First-principles data

Compound, Case, Functional, Remark, Result
In-doped wurtzite CdS (P6₃mc) with In on 1.39% of the Cd sites (2.8×10²⁰ cm⁻³), "periodic array of neutral dopants, at the undoped r2SCAN+rVV10 lattice, no spin-orbit coupling", r2SCAN, the same calculation in HSE06 missed its lab check, optical effective mass along c (undoped host with as many electrons in rigid bands) 0.287 m_e; optical effective mass perpendicular to c (undoped host with as many electrons in rigid bands) 0.314 m_e
InAlP2 (P-4m2) with Se on 3.12% of the P sites (6.8×10²⁰ cm⁻³), "ordered alloy, periodic array of neutral dopants, at the undoped r2SCAN lattice, no spin-orbit coupling", r2SCAN, the same calculation in HSE06 missed its lab check, optical effective mass along c (undoped host with as many electrons in rigid bands) 0.335 m_e; optical effective mass perpendicular to c (undoped host with as many electrons in rigid bands) 0.499 m_e
ZnO (P63mc) with Lu on 1.39% of the Zn sites (5.9×10²⁰ cm⁻³), "periodic array of neutral dopants, at the undoped r2SCAN lattice, no spin-orbit coupling", TASK on r2SCAN geometries, the same calculation in HSE06 missed its lab check, optical effective mass along c (undoped host with as many electrons in rigid bands) 0.386 m_e; optical effective mass perpendicular to c (undoped host with as many electrons in rigid bands) 0.404 m_e
"Ge-doped InGaZnO4 (R3m, 4% of Zn sites, 4.9×10²⁰ cm⁻³)", "crystal with Ga and Zn in separate layers, periodic array of neutral dopants, at the undoped r2SCAN lattice, no spin-orbit coupling", LAK on r2SCAN geometries, the same calculation in HSE06 missed its lab check, optical effective mass along c (undoped host with as many electrons in rigid bands) 0.426 m_e; optical effective mass perpendicular to c (undoped host with as many electrons in rigid bands) 0.412 m_e
SnO2 (space group P42/mnm) with 2.08% of the Sn atoms replaced by As (5.7×10²⁰ cm⁻³), "periodic array of neutral dopants, at the undoped r2SCAN lattice, no spin-orbit coupling", LAK on r2SCAN geometries, the same calculation in HSE06 missed its lab check, optical effective mass along c (undoped host with as many electrons in rigid bands) 0.309 m_e; optical effective mass perpendicular to c (undoped host with as many electrons in rigid bands) 0.376 m_e
"HfS2, P-3m1 phase, with 11.1% of Hf replaced by Ta (1.7 × 10^21 cm^-3)", "bulk layered crystal, periodic array of neutral dopants, at the undoped r2SCAN+rVV10 lattice, no spin-orbit coupling", LAK on r2SCAN+rVV10 geometries, the same calculation in HSE06 missed its lab check, optical effective mass along c (undoped host with as many electrons in rigid bands) 8.10 m_e; optical effective mass perpendicular to c (undoped host with as many electrons in rigid bands) 0.517 m_e
crystalline InAlP2 (P-4m2) with 6.8×10²⁰ cm⁻³ of Mg impurities at 6.25% In-site occupancy, "ordered alloy, periodic array of neutral dopants, at the undoped r2SCAN lattice, no spin-orbit coupling", LAK on r2SCAN geometries, the same calculation in HSE06 missed its lab check, optical effective mass along c (undoped host with as many holes in rigid bands) 0.775 m_e; optical effective mass perpendicular to c (undoped host with as many holes in rigid bands) 0.668 m_e
InAlP2 (P-4m2) with Te on 3.12% of the P sites (6.8×10²⁰ cm⁻³), "ordered alloy, periodic array of neutral dopants, at the undoped r2SCAN lattice, no spin-orbit coupling", HSE06 on r2SCAN geometries, this method missed its lab check, optical effective mass along c (undoped host with as many electrons in rigid bands) 0.353 m_e; optical effective mass perpendicular to c (undoped host with as many electrons in rigid bands) 0.482 m_e
Zn2SnO4 (P4122) doped to 1.5×10²¹ cm⁻³ with Mo on the Zn sublattice (6.25% of sites), "periodic array of neutral dopants, site beside 6 O, at the undoped r2SCAN lattice, no spin-orbit coupling", HSE06 on r2SCAN geometries, this method missed its lab check, optical effective mass along c (undoped host with as many electrons in rigid bands) 0.449 m_e; optical effective mass perpendicular to c (undoped host with as many electrons in rigid bands) 0.457 m_e
α-Ga2O3 (R-3c) with Si on 6.25% of the Ga sites (2.6×10²¹ cm⁻³), "periodic array of neutral dopants, at the undoped r2SCAN lattice, no spin-orbit coupling", LAK on r2SCAN geometries, the same calculation in HSE06 missed its lab check, optical effective mass along c (undoped host with as many electrons in rigid bands) 0.559 m_e; optical effective mass perpendicular to c (undoped host with as many electrons in rigid bands) 0.521 m_e
heavily S-doped InN (P6₃mc) at a doping level of 8.9×10²⁰ cm⁻³ (2.78% of N replaced), "periodic array of neutral dopants, at the undoped r2SCAN lattice, no spin-orbit coupling", r2SCAN, the same calculation in HSE06 missed its lab check, optical effective mass along c (undoped host with as many electrons in rigid bands) 0.402 m_e; optical effective mass perpendicular to c (undoped host with as many electrons in rigid bands) 0.440 m_e
α-Ga2O3 (R-3c) containing 1.3×10²¹ cm⁻³ substitutional F on O sites (2.08% site fraction), "periodic array of neutral dopants, at the undoped r2SCAN lattice, no spin-orbit coupling", HSE06 on r2SCAN geometries, this method missed its lab check, optical effective mass along c (undoped host with as many electrons in rigid bands) 0.439 m_e; optical effective mass perpendicular to c (undoped host with as many electrons in rigid bands) 0.414 m_e